Simulation summary

| crystal | symmetry | method | enthalpy of formation [eV atom⁻¹] |
|---|---|---|---|
| VAg3 | Pm-3m | SevenNet-l3i5 (machine-learned potential) | 0.34 |
| hafnium zirconium molybdenum germanide (HfZrMo2Ge2) | I4mm | mBEEF | -0.57 |